Computed values

* KTlO₂ (R-3m, #166): r²SCAN+rVV10 formation energy -1.2 eV/atom